Computed values

Si-I, nearest-neighbor Ga_{Si}–Ga_{Si} pair, net spin 1 μB at charge -1 and 0 μB at charge -2
functional: hybrid DFT (HSE06)
remark: the pair isn't bound at some charges; from an extrapolated curve; such barriers missed their lab check, and real ones can be far lower
classical capture barrier from the configuration-coordinate curves (hole capture at charge -2): 1.05 eV